Computed values

1. Σ = 11 (332) boundary in molybdenum containing a monovacancy at its most spacious host site: DFT-r2SCAN ΔE_seg per defect -3.01 eV, grain boundary formation energy 1.95 J/m², GB expansion eGB 0.239 Å, specific grain boundary resistance 0.868 fΩ m²
2. As substituting for Si in atomic layer 2 (site 3, coordinated by 1 Ti, 3 Ge and 1 Si) in sample 4 of an amorphous Ti0.33(Si,Ge)0.67 contact on Si0.5Ge0.5: HSE06 + spin-orbit coupling ΔE_seg (bulk reference) -0.53 eV, ΦBn shift -0.287 eV
3. F hopping along Si²⁺-O-Si³⁺ at a Si(110)/SiO2 interface, model C (across 4: Si-O-Si 132°) with charge -1: PET-MAD (a learned potential) hopping barrier 2.06 eV
4. monolayer Re/Tc(0001) surface with adsorbed oxygen: the mean of r²SCAN and BEEF-vdW adsorption energy of oxygen at a coverage of 1/4 ML -3.43 eV, incremental adsorption energy of O from 1/4 to 1/2 ML coverage -3.36 eV, adsorption energy of oxygen on increasing the coverage from 1/2 to 1 ML -2.89 eV, work function change at 1/4 ML 0.16 eV, frequency of the oxygen vibration normal to the surface at 1/4 ML coverage 546 1/cm, energy of interchanging the first and second layers of the O-covered surface -0.21 eV atom⁻¹
5. a Σ9(114) grain boundary in Cu, second form: DFT-r2SCAN grain boundary formation energy 0.773 J/m², GB expansion eGB 0.273 Å, specific grain boundary resistance 0.102 fΩ m²
6. B_Si defect coordinated to 3 Hf and 3 Si at site 2 in plane 1 of Si/a-Hf0.50Si0.50 junction sample 3: a tunnelling model on HSE06 + spin-orbit coupling log10 of the specific contact resistance in Ω cm² -8.13
7. oxygen on a monolayer of Co on Cu on Ni(111) at -2% strain: r²SCAN (VASP, free layers: 2, k points: 16, layers: 4) adsorption energy of oxygen at a coverage of 1/4 ML -2.70 eV, work function change at 1/4 ML 0.32 eV
8. oxygen on Pt(111): BEEF-vdW (VASP, free layers: 2, k points: 12, layers: 4) adsorption energy of oxygen at a coverage of 1/4 ML -0.94 eV, work function change at 1/4 ML 0.16 eV
9. In for Si in plane 2 (site 3, with 1 Ti and 4 Si as neighbours) at a contact of amorphous Ti0.62Si0.38 on Si, sample 2: a tunnelling model on HSE06 + spin-orbit coupling log10 of the specific contact resistance in Ω cm² -8.84
10. sample 2 of the junction between Si0.5Ge0.5 and amorphous Ti0.33(Si,Ge)0.67 with Ga in place of Ge (atomic layer 1, site 3, first coordination shell: 1 Ti, 2 Ge, 1 Si): DFT-r2SCAN volume expansion caused by the dopant -2.48 Å3, residual energy after dopant removal -0.00082 eV, absolute residual volume change after dopant removal 0.11 Å3
11. a Σ11(113) grain boundary in Cu with S in hole 1: LDA (CP2K, on a learned potential's structure) specific grain boundary resistance 0.943 fΩ m²
12. +0.7%-strained Zr(1 ML)/Hf(0001) surface with adsorbed oxygen: BEEF-vdW (Quantum ESPRESSO, free layers: 2, k points: 12, layers: 4) adsorption energy of oxygen on increasing the coverage from 1/2 to 1 ML -5.01 eV
13. a (10-14) grain boundary in Ru, second form, with O in hole 2: PET-MAD (a learned potential) ΔE_seg per defect -1.89 eV, GB expansion eGB 0.378 Å
14. As migration along Si²⁺-O-Si⁴⁺ at the Si(110)/SiO2 interface (model A, across site 32, Si-O-Si angle 157°): DFT-HSE06 defect formation energy E_form, taking the atom in crystalline silicon as the reference 4.47 eV, energy difference for the hop (final minus initial) -0.400 eV, hopping barrier 1.40 eV
15. Mo Σ5(310) grain boundary with substitutional S at the loose site in a 2-fold supercell: DFT-r2SCAN ΔE_seg per defect -1.85 eV, grain boundary formation energy 0.89 J/m², GB expansion eGB 0.673 Å, specific grain boundary resistance 0.974 fΩ m²
16. Al(CH3) + H3CH2Si–SH insertion reaction: CCSD(T) (Psi4, basis: cc-pV(T+d)Z) ΔEr -162.25 kJ mol⁻¹
17. O adsorbed on the Ti/Zr/Ti(0001) sandwich structure: the mean of r²SCAN and BEEF-vdW (remark: a layer is far from its own lattice) adsorption energy of oxygen at a coverage of 1/4 ML -6.36 eV, work function change at 1/4 ML -0.10 eV, energy of interchanging the first and second layers of the O-covered surface 0.19 eV atom⁻¹
18. Al for Ge in plane 3 (site 4, with 3 Ge and 1 Si as neighbours) at a contact of amorphous Ti0.62(Si,Ge)0.38 on Si0.5Ge0.5, sample 2: r²SCAN (our DFT code, on VASP's structure) ΔE_seg (bulk reference) -0.48 eV, ΦBn shift 0.463 eV
19. monolayer Mo/Au(111) surface with adsorbed oxygen: BEEF-vdW (VASP) adsorption energy of oxygen at a coverage of 1/4 ML -4.70 eV, incremental adsorption energy of O from 1/4 to 1/2 ML coverage -4.41 eV
20. interstitial P in the amorphous film of an a-Ti0.50Si0.50/Si contact (site 3, 1 Ti and 4 Si neighbors, sample 6): HSE06 + spin-orbit coupling ΔE_seg (bulk reference) -0.02 eV, ΦBn shift 0.081 eV
21. Sn for Ge in plane 1 (site 3, with 1 Ti, 2 Ge and 1 Si as neighbours) at a contact of amorphous Ti0.33(Si,Ge)0.67 on Si0.5Ge0.5, sample 2: HSE06 (VASP, unrelaxed, k points: 2, spin orbit: False) ΔE_seg (bulk reference) -0.53 eV, ΦBn shift -0.003 eV
22. GaCl + H3Si–OH insertion reaction: CCSD(T) (PySCF, basis: cc-pV(T+d)Z) entrance-channel well depth 29.67 kJ mol⁻¹
23. P for Si in plane 1 (site 3, with 4 Ti and 2 Si as neighbours) at a contact of amorphous Ti0.50(Si,Ge)0.50 on Si0.5Ge0.5, sample 6: r²SCAN (VASP, relaxed, k points: 4) ΔE_seg (bulk reference) -1.54 eV, ΦBn shift -0.027 eV, volume expansion caused by the dopant -2.39 Å3
24. atomic oxygen on the Ir(111) surface following a 1 L O2 exposure at 450 K: kinetic Monte Carlo on the mean of r²SCAN and BEEF-vdW θO 0.09 ML
25. C migration along the NH–Si⁴⁺–O path (NH replacing O) at the Si(110)/SiO2 interface under -3.5% strain (model A, around site 17, Si–O–Si angles of 135° and 117°): HSE06 (CP2K, on a learned potential's structure) defect formation energy E_form, taking the atom in crystalline silicon as the reference 3.48 eV
26. second configuration of the Cu Σ19(331) GB with interstitial O at site 2: DFT-r2SCAN ΔE_seg per defect -0.94 eV, grain boundary formation energy 0.58 J/m², GB expansion eGB 0.599 Å, specific grain boundary resistance 0.678 fΩ m²
27. Cu Σ5(210) grain boundary co-doped with one C atom in void 2 and one S atom in place of Cu at the roomy site: LDA (SIESTA, on a learned potential's structure, single-ζ) specific grain boundary resistance 0.801 fΩ m²
28. B substituting for Si in plane 3 (site 1, 4 Si neighbors) at the a-Ti0.50Si0.50/Si interface, wide sample 1: HSE06 + spin-orbit coupling ΔE_seg (bulk reference) -1.14 eV, ΦBn shift 0.194 eV
29. a Σ19(331) grain boundary in Ir with O in hole 1: DFT-r2SCAN GB expansion eGB 0.713 Å, specific grain boundary resistance 0.739 fΩ m²
30. O-segregated Σ5(310) boundary in W (interstitial position 1): r²SCAN (our DFT code, on a learned potential's structure, mesh ang: 24) ΔE_seg per defect -3.33 eV
31. oxygen adsorbed on Re(0001) strained by +0.5%: HSE06 (VASP) adsorption energy of oxygen at a coverage of 1/4 ML -3.74 eV, work function change at 1/4 ML 0.14 eV
32. AlCl + H3Si–SiH3 insertion reaction: MP2 (Psi4) ΔEST of the inserting species 268.63 kJ mol⁻¹